Simulation summary

r2SCAN meta-GGA predicts that F impurity at the (20-21) symmetric tilt boundary with [1-210] tilt axis in hexagonal close-packed Ru (one solute atom per 0.72 nm²) (remark: only its sign was checked against measurements; the host has moments that may be an artifact) has a solute-induced change in the work of separation per solute atom in the Rice-Wang model, solute staying where cleavage leaves it (negative = embrittling) of -2.84 eV and a W_sep(segregated) − W_sep(clean), as-cleaved solute position of -0.63 J/m2.

RPBE gives Cu substituting for Ta at the (10-12) twin boundary in WC-type TaN (one solute atom per 0.69 nm²) (remark: not checked against measurements) a Rice-Wang change in cleavage work per impurity atom (negative when embrittling), impurity at its minimum-energy site on either cleaved surface of -1.29 eV.